DFT results

Task: estimate the DFT-HSE06 result for a (001) slab of orthorhombic TcUC2 [Pnma] (11.0 Å thick film).
Answer: work function 4.82 eV

Task: estimate the DFT-HSE06 result for the (110) surface of Mg2Sc2Cu [I4/mmm] (4.6 Å film).
Answer: work function 3.31 eV

Task: estimate the optB86b-vdW result for a (10-10) film of CdO (about 13 Å thick, with Se for the outermost O).
Answer: work function 5.09 eV

Task: estimate the DFT-PBEsol result for the (11-20) surface of YPt2Ge [P63/mmc] (10.8 Å film).
Answer: work function 4.11 eV

Q: What does v2-sregTM give for the (110) surface of Ti4Ta2C5 [C2/m] (13.3 Å film)?
A: The work function is 3.15 eV.

Task: estimate the r2SCAN+rVV10 result for a (0001) slab of trigonal Co9MoTa2 [P-3m1] (6.2 Å thick film).
Answer: work function 5.12 eV

Task: estimate the DFT-PBEsol result for a (001) slab of AlW (~12 Å thick ({100} of the parent cubic lattice), outermost Al replaced by Cu).
Answer: work function 4.78 eV

Task: estimate the DFT-PBEsol result for a (10-10) slab of hexagonal Co5Fe [P-62m] (7.4 Å thick film).
Answer: work function 4.47 eV

Task: estimate the SOGGA result for a (11-20) slab of trigonal Co2RhMo [P3m1] (8.0 Å thick film).
Answer: work function 4.28 eV

Q: What does DFT-PBEsol give for a (010) slab of orthorhombic Bi2SnBa2 [Immm] (11.1 Å thick film)?
A: The work function is 3.62 eV.

Q: What does WC give for a (001) slab of tetragonal Pd4W [I4/m] (7.6 Å thick film)?
A: The work function is 4.82 eV.

Task: estimate the r2SCAN+SOC result for a (101) slab of tetragonal Ga4Nb2Ti [I4/mmm] (8.4 Å thick film).
Answer: work function 4.51 eV

Task: estimate the TM result for a (101) slab of tetragonal In5Rh4Ir [P4/mmm] (12.2 Å thick film).
Answer: work function 3.94 eV

Q: What does DFT-HSE06 give for a (101) slab of Sr2Sb2Te (film thickness ~12 Å, plane indexed on the ordered lattice, Nb replacing the outermost Sb atoms)?
A: The work function is 2.68 eV.

Task: estimate the DFT-PBEsol result for a (100) slab of orthorhombic AlZnLa [Pnma] (11.5 Å thick film).
Answer: work function 4.10 eV

Q: What does DFT-PBEsol give for a (110) slab of cubic AlFeMnV [F-43m] (6.0 Å thick film) (remark: doubtful)?
A: The work function is 4.94 eV.

Task: estimate the DFT-PBEsol result for the (010) surface of Ag5Cu [Cm] (5.6 Å film).
Answer: work function 4.31 eV

Task: estimate the HISS result for a (100) slab of tetragonal Nb2HfCN2 [I4mm] (9.4 Å thick film).
Answer: work function 3.36 eV

Task: estimate the DFT-HSE06 result for a (10-10) slab of hexagonal RhMg2 [P-62m] (19.4 Å thick film).
Answer: work function 3.70 eV

Task: estimate the r2SCAN+rVV10 result for a two-dimensional structure of rhombohedral GeBiGaTe4 [R3m] (2-layer) (remark: doubtful).
Answer: work function 4.75 eV

Task: estimate the DFT-HSE06 result for a (10-10) slab of trigonal Cr4Mo3V2 [P-3m1] (7.3 Å thick film).
Answer: work function 4.10 eV

Q: What does DFT-PBEsol give for a (100) slab of tetragonal CuBaGe3 [I4mm] (4.5 Å thick film)?
A: The work function is 3.68 eV.

Task: estimate the TM result for a (001) slab of tetragonal Cu2Pd [I4/mmm] (8.9 Å thick film).
Answer: work function 4.51 eV

Task: estimate the BEEF-vdW result for a (101) slab of tetragonal ZnIr5W4 [P4/mmm] (11.0 Å thick film).
Answer: work function 4.72 eV

Q: What does DFT-PBEsol give for a (10-10) slab of InCu (around 11 angstroms thick, outermost indium swapped out for tin)?
A: The work function is 4.52 eV.

Q: What does PBEsol+D3(BJ) give for a (10-10) slab of hexagonal GaMg2 [P-62m] (14.0 Å thick film)?
A: The work function is 3.50 eV.

Task: estimate the DFT (LDA) result for a (110) slab of Co2NbMg (around 11 angstroms thick, outermost magnesium swapped out for indium).
Answer: work function 4.61 eV

Q: What does DFT (LDA) give for a (101) slab of Sn4AuIr (parent-cubic {111} orientation, with a thickness of about 11 Å)?
A: The work function is 4.28 eV.

Q: What does PBEsol+SOC give for the (100) surface of Tb2Pd2In [P4/mbm] (3.8 Å film)?
A: The work function is 2.96 eV.

Q: What does DFT-r2SCAN give for the (110) surface of PtZnIn [F-43m] (10.9 Å film)?
A: The work function is 4.36 eV.

Q: What does DFT-PBEsol give for a (110) slab of tetragonal Bi2Ga [I4/mmm] (13.2 Å thick film)?
A: The work function is 4.03 eV.

Q: What does DFT (LDA) give for a (10-11) slab of rhombohedral Zn6AgAu8 [R-3] (11.9 Å thick film) (remark: doubtful: the cells may differ in a second way, such as a distortion that only some of them made, so their differences needn't come from the stated change)?
A: The work function is 4.38 eV.